First-principles data

crystal	space group	method	Hill-averaged shear modulus G_H [GPa]	isotropic Young's modulus in the Voigt–Reuss–Hill (VRH) scheme [GPa]	isotropic Poisson ratio (VRH)	longitudinal wave velocity of the polycrystalline aggregate [km/s]	v_t (polycrystal) [km/s]	Debye temperature (elastic) [K]
TiTa2W4	C2/m	EAM (force field)	107.6	279.8	0.300	4.792	2.562	334.2